Formula	Case	Theory	Remark	Result
BP (F-43m) with 3.12% of the P atoms replaced by S (1.3×10²¹ cm⁻³)	periodic array of neutral dopants, at the undoped r2SCAN lattice, no spin-orbit coupling	TASK on r2SCAN geometries	the same calculation in HSE06 missed its lab check	EF − EV 1.775 eV; electron optical mass 0.403 m₀; unscreened Drude plasma energy 2.14 eV
amorphous Ga-Zn mixed oxide with a molar Ga-to-Zn ratio of 2:1	O atom (neighbours Ga at 1.82 Å (which has 4 O), Ga at 1.84 Å (4 O), Ga at 1.99 Å (5 O)), defect-free, quenched sample 3, 1 eV broadening, energy scale calibrated to ZnO's measured peak	r2SCAN with a full core hole	not checked against measurements; a learned potential made the glass	σ_peak (O K-edge absorption, 1st of 3 peaks) 1.23 Mb; oxygen K-edge photoabsorption cross section at peak 2 of 3 1.05 Mb; σ_peak (O K-edge XAS, peak 3 of 3) 0.60 Mb
gaseous BMe3(PMe3)	name: trimethyl(trimethylphosphine)boron	ωB97M-V without VV10//ωB97X-D3(BJ)	not checked against measurements	mean static electronic polarisability 17.7 Å3
beta-Si3N4	substitutional Mg impurity at the Si site next to a substitutional Ti impurity at the Si site (Mg_Si–Ti_Si), charge -1, spin 1/2, about C1 symmetry, nucleus: N with 3 Si at 1.74 to 1.76 Å, 2.86 Å from the atom with the most spin	DD-PBE0 on HSE06 geometries	-	a_iso(¹⁴N) 5.15 MHz; axial part b of the ¹⁴N hyperfine interaction (A∥ = a_iso + 2b) 4.36 MHz; ¹⁴N quadrupole coupling constant e²qQ/h -1.61 MHz; N↑ − N↓ in the atom's Voronoi cell 0.074 electrons